First-principles data

| Crystal | Case | Functional | Remark | Shortest distance from the molecule's Ga to the surface's O [Å] | Height of the precursor's Ga above the undisturbed layer's top heavy atom [Å] | Net Bader charge of the adsorbed molecule [e] |
|---|---|---|---|---|---|---|
| amorphous HfO₂ with 6.7 OH per 100 Å² of surface | trimethylgallium adsorbed on a full inhibitor layer of (dimethylamino)trimethylsilane (bound by SiMe3(NMe2) + H* → SiC3H9* + C2H7N; 2.5 per nm²), less one molecule per cell,, 1.19 nm² supercell | r2SCAN+rVV10 | one patch of a glass that a learned potential made | 2.12 | -3.0 | -0.06 |